r2SCAN meta-GGA gives a neutral Pt vacancy in FeCo3Pt4 [I4/mmm] (32-atom cell) a DOS near E_F (about ±0.4 eV) of 0.650 states/eV per atom, a near-E_F spin polarization of -55.36 %, a cell spin magnetic moment of 44.22 μB and a largest single-site spin moment (m_max) of 3.419 μB.

N12 predicts that SrAg2RhF8 (strontium silver rhodium fluoride) [#10] has a DOS near E_F (about ±0.4 eV) of 0.569 states/eV per atom, a near-E_F spin polarization of -21.41 % and a largest single-site spin moment (m_max) of 0.314 μB.

HSE06 hybrid DFT gives a neutral Ge vacancy in Zr4GaGeC2 [#187] (32-atom simulation cell) a DOS near E_F (about ±0.4 eV) of 0.323 states/eV per atom.

DFT (PBEsol) predicts that a substitutional Cd impurity at the Cu site in intermetallic Pt3AgCu2Al2 [#47] (substituted fraction x = 1/8) has a DOS near E_F (about ±0.4 eV) of 0.275 states/eV per atom.

r2SCAN meta-GGA gives Ta2W2SSe7 [#6] a DOS near E_F (about ±0.4 eV) of 0.440 states/eV per atom.

r2SCAN+SOC predicts that a neutral Zr vacancy (site 2 of 2) in Zr4SnC2Sb [#187] (32-atom simulation cell) has a DOS near E_F (about ±0.4 eV) of 0.408 states/eV per atom.

r2SCAN meta-GGA predicts that a substitutional Mn impurity at the Ti site (site 4 of 5) in Ti5GeSi2 [#40] (substituted fraction x = 1/20) has a DOS near E_F (about ±0.4 eV) of 0.634 states/eV per atom, a near-E_F spin polarization of 2.24 %, a cell spin magnetic moment of 3.721 μB and a largest single-site spin moment (m_max) of 3.674 μB.

r2SCAN+SOC predicts that a substitutional Zr impurity at the Ca site in intermetallic Ca2PtAu [#225] (substituted fraction x = 1/16) has a DOS near E_F (about ±0.4 eV) of 0.480 states/eV per atom.